DFT results

NiCoFe2Ge8 in #71, +1.6% biaxial strain in the (010) plane, other dimensions held / SevenNet-0 (machine-learned potential) / E_strain 5.956 meV atom⁻¹ / average in-plane stress (tensile positive) 3.408 GPa